RPBE//r2SCAN+rVV10 predicts that the removal of one surface atom as ZrBr4(g) on initially uncovered monoclinic-phase ZrO2 (-111) facet following adsorption of 10.5 HBr per square nanometre (surface unit cell of 1.33 nm²) (remark: not checked against measurements; a rebuilt layer, which a real surface needn't reach; an upper bound) has a lowest-energy removal cost among the sites examined, any ligands taken off the surface of -0.14 eV.

scalar-relativistic r2SCAN gives a free pair of neutral calcium and hafnium atoms (collision: head-on, energy: CM frame, electronic state: lowest found) (remark: not checked against measurements; lacks spin-orbit coupling, which matters here) a turning-point distance for a collision energy of 1 eV of 2.148 Å, a turning-point distance for a collision energy of 3 eV of 1.922 Å, a turning-point distance for a collision energy of 10 eV of 1.639 Å, a turning-point distance for a collision energy of 30 eV of 1.369 Å and a turning-point distance for a collision energy of 100 eV of 1.078 Å.

RPBE on r2SCAN geometries gives the Al_Ti defect in Ti3SiC2 (P63/mmc, No. 194) (lowest-energy inequivalent site) (remark: not checked against measurements) a defect formation energy of dissolved Al, chemical potentials fixed by bulk Al and bulk Ti of 2.21 eV.

DD-PBE0 gives substitutional N at the O site in amorphous InGaZnO4 (O site originally coordinated by Ga (1.86 Å), Zn (1.97 Å) and In (2.21 Å)) (remark: a learned potential made the glass; not checked against measurements, and a related check on crystals missed; a single hole may be bound too weakly; one site in one model) an Ec − ε(0/+) of 0.87 eV, an Ec − ε(-/0) of 1.33 eV, an ε(0/+) − Ev of 2.73 eV and an ε(-/0) − Ev of 2.27 eV.

CCSD(T)//ωB97X-D3(BJ) gives dissociative electron ionisation of isolated RuF(OH) (products: RuF, OH⁺, 2 e⁻) (remark: not checked against measurements) a 0 K thermochemical limit for the reaction of 17.19 eV.

HSE06 hybrid DFT predicts that interstitial H near the interface of amorphous Al2O3 on amorphous InGa3Zn2O8 (4.0 Å into the amorphous InGa3Zn2O8 from interface 1, bonded to 1 O at charge +1, bonded to 1 Ga + 1 Zn at charge -1) (remark: one site in one model; includes a wider rearrangement of the stack; this method missed its lab check) has an effective correlation energy U_eff at charge state 0 of -5.39 eV.

transition-state theory on ωB97M-V//r2SCAN+rVV10 predicts that the reaction O-H* + Si(OH)(OtBu)3 → O-Si(OH)(OtBu)2* + tBuOH (Si(OH)(OtBu)3 = tris(tert-butoxy)(hydroxy)silane) on methylated amorphous SiO2 (a model of SiOCH), with 2.8 Si-CH3 and 1.4 OH per nm² (1.45 nm² cell, gas at 10 Pa) (remark: r2SCAN+rVV10 missed its lab check on sticking probabilities; one patch of a glass that a learned potential made; the slab may have a lower form) has a log10 of the net rate per site in s⁻¹ at 150 °C, for this reaction in the absence of competing ones of -5.2, a log10 of the net rate per site in s⁻¹ at 250 °C, for this reaction in the absence of competing ones of -5.0, a log10 of the net rate per site in s⁻¹ at 350 °C, for this reaction in the absence of competing ones of -4.9 and a log10 of the net rate per site in s⁻¹ at 450 °C, for this reaction in the absence of competing ones of -4.8.

rev-vdW-DF2 predicts that the dissociation of adsorbed SiF3I into adsorbed SiF3 and I on Ni/Si-terminated NiSi(010) (b < a < c setting) has a TS Si···I distance (bond cleavage) of 2.55 Å, an abs(ν_imag) at the TS, rigid slab of 87 cm-1, a net QTAIM charge on the adsorbate in the transition state of -0.11 e and a ZPE difference between transition state and initial state of -0.02 eV.